Simulation summary

[r2SCAN+rVV10] Tl2BaNbCl8 [P2/m]: zz component of the Tl electric-field-gradient tensor in its principal axis system = 13.1 ×10²¹ V/m², EFG asymmetry (Tl) = 0.37, zz component of the Ba electric-field-gradient tensor in its principal axis system = 8.87 ×10²¹ V/m², EFG asymmetry (Ba) = 0.41, magnitude of the Ba quadrupole coupling constant = 50.6 MHz, highest Ba NQR frequency = 26.0 MHz
[r2SCAN+rVV10] La5PS4 [I4/mmm, tetragonal]: zz component of the P electric-field-gradient tensor in its principal axis system = 0.20 ×10²¹ V/m², EFG asymmetry (P) = 0.00